DFT results

an O vacancy with added H near the interface of amorphous HfO2 on amorphous SiO2, 5.5 Å into the amorphous SiO2 from interface 1
functional: r2SCAN meta-GGA
remark: one site in one model; the passivant doesn't stay bonded at the defect; its depth differs with its charge; not checked against measurements
H binding energy relative to interstitial H 4.0 Å into a-SiO2, positive if bound, EF at the CBM of a-HfO2: 0.07 eV